[r2SCAN meta-GGA] ScRu2Ga2 (P4/mbm), (100) surface, 10.6 Å film: mean NN distance = 2.545 Å, height difference between the highest and lowest nuclei in the film = 9.333 Å, minimum atomic pair distance r_min = 2.445 Å
[r²SCAN+D3(BJ)] TaW2S3Se3 (Cm), sheet, 2 layers: mean NN distance = 2.454 Å, thickness between the outermost atoms = 9.461 Å, average layer-to-layer distance = 6.231 Å
[DFT (PBEsol)] Ir₂Rh, film with its surfaces parallel to the (001) planes, t ≈ 11 Å, outermost Rh atoms replaced with Ag: mean NN distance = 2.657 Å, thickness between the outermost atoms = 10.06 Å, nearest-neighbour distance from a substitution site to the rest of the slab = 2.724 Å
[r2SCAN meta-GGA] Ca₄PtAu(001) surface (C2/c, #15), 5.5 Å thick film: mean NN distance = 2.834 Å, height difference between the highest and lowest nuclei in the film = 3.656 Å, minimum atomic pair distance r_min = 2.778 Å
[DFT (PBEsol)] α-HoSF(100) surface, 5.6 Å thick film: mean NN distance = 2.425 Å, height difference between the highest and lowest nuclei in the film = 5.757 Å, minimum atomic pair distance r_min = 2.190 Å
[HSE06+D3] TaVMo₂O₁₁ (R3m, #160), nanosheet, thickness of 2 layers: mean NN distance = 1.760 Å, thickness between the outermost atoms = 17.40 Å, average layer-to-layer distance = 8.432 Å
[HSE06 hybrid DFT] CsCaSbCl₆(112̄0) surface (P312, #149), 14.0 Å thick film: mean NN distance = 2.690 Å, height difference between the highest and lowest nuclei in the film = 13.33 Å, minimum atomic pair distance r_min = 2.434 Å
[r²SCAN+D3(BJ)] HfBiTe (R3̄m, #166), nanosheet, thickness of 3 layers: mean NN distance = 2.905 Å, thickness between the outermost atoms = 18.73 Å, average layer-to-layer distance = 7.361 Å
[DFT (PBEsol)] LiCeCu₂P₂, film with its surfaces parallel to the (112̄0) planes, t ≈ 8 Å, outermost Ce atoms replaced with Y: mean NN distance = 2.420 Å, thickness between the outermost atoms = 6.072 Å, nearest-neighbour distance from a substitution site to the rest of the slab = 2.719 Å
[HSE06 hybrid DFT] Ca₂Ni₃O₈(110) surface (C2/m, #12), 15.0 Å thick film: mean NN distance = 1.884 Å, height difference between the highest and lowest nuclei in the film = 13.61 Å, minimum atomic pair distance r_min = 1.713 Å
[HSE06+D3] SrCaI4 (P2/m), sheet, 1 layer: mean NN distance = 3.181 Å, thickness between the outermost atoms = 3.602 Å, cell parameter a = 4.646 Å, b-axis length = 8.075 Å
[r2SCAN meta-GGA] ordered Cd₀.₈Zn₀.₂Se₀.₂Te₀.₈(112̄0) surface (R3m, #160), 8.9 Å thick film: mean NN distance = 2.686 Å, height difference between the highest and lowest nuclei in the film = 7.558 Å, minimum atomic pair distance r_min = 2.589 Å
[HSE06 hybrid DFT] ordered In₀.₂Ga₀.₈As₀.₂Sb₀.₈(010) surface (Cm, #8), 6.5 Å thick film: mean NN distance = 2.593 Å, height difference between the highest and lowest nuclei in the film = 5.077 Å, minimum atomic pair distance r_min = 2.446 Å
[r2SCAN meta-GGA] Ti₂Ag(101) surface (I4/mmm, #139), 8.4 Å thick film: mean NN distance = 2.749 Å, height difference between the highest and lowest nuclei in the film = 7.171 Å, minimum atomic pair distance r_min = 2.648 Å
[DFT (PBEsol)] W₃Al₈, film with its surfaces parallel to the (100) planes, approximately 13 Å in thickness, {320}-oriented in the parent tetragonal frame, copper in place of the outermost aluminum: mean NN distance = 2.609 Å, thickness between the outermost atoms = 12.48 Å, nearest-neighbour distance from a substitution site to the rest of the slab = 2.471 Å
[r2SCAN meta-GGA] Cs₂BiF₆(111) surface (Fm3̄m, #225), 16.1 Å thick film: mean NN distance = 2.367 Å, height difference between the highest and lowest nuclei in the film = 13.10 Å, minimum atomic pair distance r_min = 2.118 Å